First-principles data

low-density a-InGaZnO<sub>4</sub> model with ρ = 4.75 g·cm⁻³, O atom (bonded to 2 In, 1 Ga and 1 Zn; 2.44 Å from the defect) at an O vacancy (charge 0; the missing O was bonded to 3 In; nearest metals In at 1.9 Å, In at 2.1 Å, In at 2.4 Å, Ga at 3.3 Å and Ga at 3.6 Å); HSE06 on r2SCAN geometries (remark: such values missed their lab check; a learned potential made the glass); ¹⁷O quadrupolar coupling constant C_Q 2.32 MHz